Computed values

compound  symmetry  case  theory  result
Ga2GeI8  C2/m  interstitial N  the study of a defect in DD-RSH-CAM (with r²SCAN+rVV10's lattice and size correction)  DD-RSH-CAM donor transition level below the conduction band minimum 3.13 eV; defect acceptor ionization energy E_A − E_V from DD-RSH-CAM 1.25 eV; deepest defect level from the nearest band edge (DD-RSH-CAM) 1.25 eV
AgZn2InTe4  I-4  -  the study of doping limits (r²SCAN, against HSE06's band edges)  p-type doping limit relative to the valence band maximum 0.23 eV; n-type doping limit (E_CBM − E_F) 0.172 eV
Hg2Cd2ZnSe5  C2  -  DFT-HSE06  calculated smallest direct gap 0.90 eV
Ca2CuO3  Immm  -  DFT-r2SCAN  shear modulus 71 GPa; elastic modulus (E) 179 GPa
ThCoBC(111) slab  P4/nmm  no spin  DFT-r2SCAN  surface energy 1.65 J/m²
CsO2  C2/m  -  DFT-r2SCAN  shear modulus 8 GPa; elastic modulus (E) 22 GPa
Ag8Hg3Sn4NbSe16  P1  -  DFT-HSE06  calculated smallest direct gap 0.61 eV
Sc2ZnO  R-3m  -  DFT-r2SCAN  shear modulus 69 GPa; elastic modulus (E) 172 GPa
Ca2CdP2  Cmc2_1  -  r²SCAN+rVV10  ΔE_f -1.09 eV/atom
Ag2CdSiSeS3  Cm  -  DFT-HSE06  ΔE_f -0.54 eV/atom
CdZn4O5  Cmc21  -  DFT-HSE06  calculated smallest direct gap 2.10 eV; crystal density 5.94 g/cc; formation energy with respect to competing phases 10 meV/atom
Ba3Co10O17(0001) slab  R-3m  sites: 1  RPA, on RPBE's structures  CH3 adsorption energy E_ads calculated within the random-phase approximation (RPA) 0.71 eV